{"formula": "Cu5SnO10B2", "sg": "P21/c", "xc": "r2SCAN+U", "compression modulus [GPa]": 105}
{"formula": "rutile germania", "xc": "a calculation of effective masses (r2SCAN on HSE06's structure, without spin-orbit coupling)", "absolute CBM offset between spin channels [eV]": 0.00, "vertical energy gap from the conduction band edge to the next band up [eV]": 4.14, "smallest energy separation to the next band among states near the valence band maximum [eV]": 0.72, "smallest principal effective mass of holes [m_e]": 1.22, "largest principal effective mass of holes [m_e]": 1.90, "absolute VBM offset between spin channels [eV]": 0.00}